Calculated properties

DFT-r2SCAN gives AuAsO4 (space group C2/c) (at 300 K) a frequency ω at which the normalized cumulative κ_L of 100 nm grains reaches 50% of 70 cm⁻¹ and a frequency ω at which the normalized cumulative κ_L of 100 nm grains reaches 90% of 206 cm⁻¹.